According to DFT (PBEsol), monoclinic Bi₃S₂Sb₂ in C2/m has a volume per atom of 29.5 Å³/atom.
According to DFT (r2SCAN), triclinic Ag₅Al₄ in P1̄ (+0.75% uniaxial strain along [001]) has an electronic density of states near the Fermi level (within about 0.2 eV) of 0.203 states/eV per atom, an energy relative to the unstrained structure of 0.318 meV atom⁻¹ and a uniaxial stress (tension positive) of 0.966 GPa.
According to PET-OMAD-S (machine-learned potential), tetragonal N₂ScTi in P4/mmm has a volume per atom of 10.1 Å³/atom.
According to DFT (LDA), rhombohedral CdPbSSe in R3m has a volume per atom of 29.7 Å³/atom.